Formula  Space group  Case  Theory  Remark  Result
Pb4Se3Sn4Te5  Cm  -  HSE06 hybrid DFT  -  theoretical widest gap in the density of states around E_F 0.559 eV; theoretical E_LUMO − E_HOMO 0.559 eV
ZrRh5Al4  -  (101) film, about 9 Å thick (on the ordered crystal's own axes), with Ga for the outermost Al  HSEsol  -  density of states within about 0.2 eV of the Fermi energy 0.312 states/eV per atom
ScSbSeTe2  C2/m  -  rVV10  doubtful: it relaxed to a cell whose proportions differ from the given one's by over 8%  density of states within about 0.4 eV of the Fermi energy 0.223 states/eV per atom
CSiTi2 MAX phase  -  substitutional Ga on the Si site, 1 in every 8 substituted  mTASK  -  density of states within about 0.4 eV of the Fermi energy 0.325 states/eV per atom
In2TaTi5  I4/mmm  -  HSE06 hybrid DFT  -  mean atomic volume 18.1 Å³ per atom
Co3IrRu3Ta  P-4m2  neutral Co vacancy (next to 4 Co, 4 Ir and 4 Ru), vs. pure elements, 32 atoms/cell  HSE06 hybrid DFT  doubtful: it includes the strain energy of another functional's geometry  E_f 1.28 eV
PtSi2V2  P4/mbm  (100) facet, slab thickness = 9.3 Å  GGA-PBEsol  -  density of states within about 0.2 eV of the Fermi energy 0.915 states/eV per atom
Mg2P2Sr  P-3m1  -  r2SCAN meta-GGA  -  theoretical minimum direct band gap 2.620 eV